Calculated properties

At the r²SCAN+rVV10 level, Ba-doped tetragonal (P42/nmc) HfO2 with Ba on 3.12% of cation sites and compensating vacancies on 1.56% of O sites (in-plane cell vectors of the polar phase's (111) plane scaled by +1% biaxial strain, own orientation of lowest energy, one special quasi-random Hf31BaO63 cell) (remark: the tetragonal cell is distorted, and is tetragonal only on average) shows a mean Born effective charge of Ba of 2.78 e, a mean Born effective charge of Hf of 5.23 e and a mean Born effective charge of O of -2.62 e.
At the r²SCAN+rVV10 level, polar orthorhombic (Pca21) Hf0.5Zr0.5O2 with Ba on 9.38% of the cation sites and compensating vacancies on 4.69% of the O sites (no applied stress, one SQS realization with cell contents Zr15Hf14Ba3O61) (remark: a more distorted form of the stress-free polar phase is lower) shows a mean Born effective charge of Ba of 2.85 e, a mean Born effective charge of Hf of 5.18 e, a mean Born effective charge of Zr of 5.27 e and a mean Born effective charge of O of -2.62 e.